Simulation summary

1. diamond (carbon), Mo$_\text{C}$ center, +2 charge state, Mo displaced from the lattice site on relaxation, without phonon–carrier scattering: HSE06 (partly with r2SCAN force constants) + T-matrix and Boltzmann transport (remark: the same calculation in r2SCAN missed its lab check on dopants that give free carriers; from a small supercell, whose images affect the defect strongly) phonon thermal conductivity at 300 K and a defect density of 1 × 10¹⁷ cm⁻³ 2570 W/(m·K), 300 K lattice thermal conductivity at a defect density of 1E18 cm-3 2320 W/(m·K), κ$_L$ at 300 K with 1 × 10¹⁹ defects/cm³ 1410 W/(m·K), lattice thermal conductivity κ$_L$ (300 K, 1e20 defects/cm³) 448 W/(m·K)